crystal  space group  system  experiment  functional  result
monoclinic ordered W₀.₅Mo₀.₅Se₂  P2₁/m  uniaxial [100] strain of -2.4%  -  PBE+D3(BJ)  a 5.768 Å; b lattice parameter 3.296 Å; c lattice constant 12.70 Å; theoretical density 8.207 g/cm^3; average nearest-neighbor distance 2.542 Å; shortest Mo–neighbor distance in the first coordination shell 2.511 Å
monoclinic ZrNb₂IrSi₄  Pm  -  -  PBEsol  a 5.052 Å; b lattice parameter 3.830 Å; c lattice constant 6.311 Å; theoretical density 7.926 g/cm^3; average nearest-neighbor distance 2.515 Å; conventional unit-cell parameter β 93.86 degrees
hexagonal boron nitride  P6̄m2  under biaxial strain of +1% in the (0001) plane  unstrained BN (phase not stated): density = 2.3 g/cm³ (ceramic, 298 K); unstrained BN (α, hexagonal, P-6m2): a = 2.504, c = 6.661 Å  rev-vdW-DF2  a 2.537 Å; c lattice constant 6.520 Å; theoretical density 2.267 g/cm^3; average nearest-neighbor distance 1.465 Å; shortest B–neighbor distance in the first coordination shell 1.465 Å; distance from boron to the furthest atom in its first coordination sphere 1.465 Å
monoclinic Ag₂In₂SeTe₃  C2  under biaxial strain of -2.4% in the (001) plane  -  PBEsol  a 13.63 Å; b lattice parameter 6.187 Å; c lattice constant 6.486 Å; theoretical density 6.134 g/cm^3; average nearest-neighbor distance 2.648 Å; shortest Te–neighbor distance in the first coordination shell 2.714 Å